When a Zn atom (bonded to 3 O; to 4 O without the defect; 3.08 Å from the defect) at interstitial H (charge +1; as a hydroxyl; nearest metals Ga at 2.5 Å, In at 2.7 Å, In at 2.7 Å, In at 2.8 Å and Zn at 3.1 Å) in low-density amorphous InGaZnO4 (5.53 g/cm³) is calculated with r²SCAN (remark: not checked against measurements; a learned potential made the glass; without the cell's charged background, about 0.2 eV higher per unit of positive charge; with the core hole its sign may differ), the Zn 1s XPS binding energy shift (initial-state approximation) referenced to the mean of all Zn sites in the defect-free film is 0.78 eV and the initial-state Zn 1s core-level shift (CLS) from the same atom's binding energy in the pristine structure is 0.23 eV.